Computed values

Calculations on the ligand transfer F* + Sn(CH3)4 → CH3* + SnF(CH3)3, which hands CH3 to a top Zn atom (originally bonded to 4 F and 1 O) on surface-fluorinated wurtzite ZnO(10-10), θ(F) = 11.9 nm⁻² (1.34 nm² cell) with r²SCAN+rVV10 (remark: the surface is metastable, as it has a lower form) yield a zero-point correction to the activation barrier (from the adsorbed state) of -0.03 eV, a zero-point correction to the transition-state energy (relative to the separated reactants) of -0.02 eV, a zero-point correction to the adsorption energy before reaction of 0.01 eV and a zero-point correction to the reaction energy (from the separated reactants to the separated products) of -0.01 eV.